First-principles data

Q: What does r2SCAN give for trigonal PdNiIn3 (space group P3m1)?
A: The theoretical energy gap is 0.00 eV.

Task: estimate the r2SCAN0 result for Ni2SiO4 spinel (-1.5% equibiaxial strain in (111)) (remark: doubtful).
Answer: theoretical energy gap 6.35 eV

Q: What does r2SCAN+D3(BJ) give for trigonal HfSn3SSe7 (space group P3m1) (+2.4% equibiaxial strain in (0001)) (remark: without LO-TO splitting)?
A: The ω_max(Γ) is 302 cm^-1.

Task: estimate the PBEsol result for trigonal TaNb5S6 (space group P-31m) (+3% equibiaxial strain in (0001)) (remark: without LO-TO splitting).
Answer: ω_max(Γ) 380 cm^-1

Task: estimate the PBEsol result for SnP3 (space group Pmm2) (remark: doubtful).
Answer: mean magnitude of the group velocity on the Fermi surface 5.995 10⁵ m/s

Q: What does GAM give for monoclinic Sc2Se3 (space group C2/m)?
A: The lowest optical-branch frequency at the BZ center (negative for an imaginary mode) is 53.42 cm^-1.

Q: What does r2SCAN give for trigonal TaV3Si2C2 (space group P3m1)?
A: The formation energy from the elements is -0.59 eV/atom.

Q: What does r2SCAN give for rhombohedral SrCa3Ag6Al2 (space group R3m)?
A: The volume is 22.0 Å³/atom.

Task: estimate the PET-OMat-S (machine-learned potential) result for delafossite PdCoO2 (space group R-3m) (+1.5% uniaxial strain along [0001]).
Answer: volume 10.6 Å³/atom

Task: estimate the MS-B86bl result for cubic Ti2TaSn (space group Fm-3m).
Answer: volume 17.7 Å³/atom

Task: estimate the PBEsol result for tetragonal RbNaZn2P2 (space group P4mm).
Answer: ΘD (elastic) 251.1 K

Task: estimate the v2-sregTM result for monoclinic Pt2AsP3 (space group P21).
Answer: mh* (harmonic average over directions) 0.213 m₀

Task: estimate the r2SCAN result for rhombohedral ZnHg3S2Te2 (space group R3m) (constrained to the CdHg3S2Te2 lattice).
Answer: average nearest-neighbor distance 2.637 Å and mean distance d_avg of the 4 nearest atoms from the Zn site 2.696 Å

Q: What does HSE06 give for tetragonal LaCuAl3 (space group I4mm)?
A: The theoretical energy gap is 0.00 eV.

Task: estimate the r2SCAN result for pyrite-type MgF2.
Answer: theoretical energy gap 8.07 eV
Experimentally, MgF2 (P42/mnm) has a band gap of 12.2 eV.

Q: What does r2SCAN+D3(BJ) give for rhombohedral ScBiSbInO6 (space group R3) (under 2 GPa pressure)?
A: The lowest optical-branch frequency at the BZ center (negative for an imaginary mode) is 85.55 cm^-1, the mean clamped-ion dielectric constant is 5.028, the directionally averaged long-wavelength refractive index is 2.242 and the birefringence Δn (ne − no) is -0.101.

Task: estimate the SG4 result for tetragonal BeZn3Se4 (space group I-42m).
Answer: theoretical Eg^dir 1.855 eV

Q: What does rSCAN give for orthorhombic Al4GaP3Se3 (space group Pmm2)?
A: The excess enthalpy over a mechanical mixture of Pmm2 Ga5P3Se3 and Pmm2 Al5P3Se3 is -8.077 meV atom⁻¹.

Task: estimate the r2SCAN result for Co2RhNi3Mg6 (space group Immm) (-1% biaxial strain in the (001) plane).
Answer: a 4.222 Å, unit cell dimension b 5.972 Å, lattice parameter c 12.87 Å, density 5.553 g/cm³, average nearest-neighbor distance 2.581 Å and shortest Mg–neighbor distance in the first coordination shell 2.572 Å

Q: What does r2SCAN give for orthorhombic InGaPSb (space group Pmm2) (+1% equibiaxial strain in (100))?
A: The d_max from Ga to its first coordination shell is 2.645 Å and the relative change in the (100) interplanar spacing is -0.595 %.

Q: What does LDA give for trigonal SiGe4C (space group P3m1) (under 3 GPa pressure) (remark: without LO-TO splitting)?
A: The ω_max(Γ) is 667 cm^-1.

Task: estimate the HISS result for InB3N4 (space group Cm) (remark: doubtful).
Answer: mh* (harmonic average over directions) 0.901 m₀

Q: What does PET-MAD-S 1.6 (machine-learned potential) give for trigonal Nb2W3Mo4 (space group P-3m1)?
A: The formation energy from the elements is -0.07 eV/atom.

Task: estimate the HSE06 result for tetragonal SnPb5Si2 (space group I-4) (remark: doubtful: it includes the strain energy of another functional's geometry).
Answer: formation energy from the elements 0.33 eV/atom